## reaction Cu(C2H5)* → Cu* + C2H5* on Al-terminated θ-CuAl2(001)
rev-vdW-DF2 results
remark: this method puts whole depositions too far uphill; the surface itself rearranges
reaction energy E_rxn, non-interacting separate adsorbates: -0.15 eV

## reaction Ir(MeCp)(cod)* → Ir(cod)* + (MeCp)* on Ir(211), cod: 1,5-cyclooctadiene
rev-vdW-DF2 results
remark: this method puts whole depositions too far uphill
reaction energy E_rxn, non-interacting separate adsorbates: -1.59 eV

## bare Mo(110), reaction Mo(CO)6 → Mo(CO)5* + CO* at a full inhibitor layer of pyridine (bound by pyridine → C5H4N* + ½ H2; 4.6 per nm²), less one molecule per cell,, 1.54 nm² cell
rev-vdW-DF2//r2SCAN+rVV10 results
remark: not checked against measurements
reaction energy from the separated reactants to the adsorbed products: -1.88 eV

## reaction Al(N(CH3)2)2(dmap)* → Al(N(CH3)2)(dmap)* + N(CH3)2* on Al/Ni-terminated NiAl(110), dmap: 1-dimethylamino-2-propoxide
RPBE//rev-vdW-DF2 results
remark: this method puts whole depositions too far uphill
reaction energy E_rxn, non-interacting separate adsorbates: -0.04 eV